Simulation summary

compound; case; method; remark; doping-induced shift of the lowest level of the split valence band edge (minority spin) [eV]; minority-spin spectral weight of the lowest level of the split valence band edge [%]; shift of the second-lowest minority-spin VBM-derived level upon doping [eV]; spectral weight of the 2nd-lowest sublevel of the split VB edge for minority spin [%]
diamond (space group Fd-3m) doped with 1.56 at.% substitutional aluminum on carbon sites (2.8×10²¹ atoms/cm³); periodic array of neutral dopants, at the undoped r2SCAN lattice, no spin-orbit coupling; HSE06 on r2SCAN geometries; "not checked against measurements; its carriers are neither clearly free nor bound; the valence band edge is ill-defined"; -0.963; 36; 0.835; 61